Computed values

Task: estimate the r2SCAN on HSE06 geometries result for the C interstitial in alpha-quartz silicon(IV) oxide (P3₂21) (charge -1, spin 1/2, about C1 symmetry, nucleus: O with 1 C at 1.33 Å and 1 Si at 1.84 Å, part of the defect, 1.33 Å from the atom with the most spin) (remark: in a test radical the isotropic part was over 25% off the all-electron value).
Answer: ¹⁷O A_iso -49.4 MHz and ¹⁷O axial hyperfine parameter b with A∥ = a + 2b -36.0 MHz